First-principles data

crystal; symmetry; case; method; result
InP, doped with 10^16.95 cm⁻³ Mg, grown at 850 °C with anion share 0.7; -; -; HSE (33% exact exchange) defect energies in mass action; "log10 of the hole concentration in cm⁻³ 16.93; base-10 logarithm of the compensating charge per cubic centimeter 13.67; supersaturation in energy terms -0.624 eV"
IrPtSi; Pnma; (100) surface; r²SCAN; work function φ 5.14 eV